## wurtzite aluminum nitride [P63mc, No. 186], Zn_Al, charge 0, spin 1/2, about C3v symmetry, nucleus: Al with 4 N at 1.89 to 1.90 Å, 2.89 Å from the atom with the most spin
HSE06 results
²⁷Al quadrupolar coupling constant: 1.33 MHz
asymmetry parameter η: 0.00
Voronoi spin population of the atom: -0.003 electrons
spin-up minus spin-down s occupation in the atom's PAW sphere: 0.001 electrons
spin-up minus spin-down p occupation in the atom's PAW sphere: -0.001 electrons
atomic d spin population ρ_d (PAW sphere): -0.001 electrons